* zinc-blende GaAs, point defect Na_Ga, ground-state structure at each charge state q: r²SCAN isotropic elastic dipole in charge state -2 with the Fermi level at the VBM (positive for lattice expansion) 6.4 eV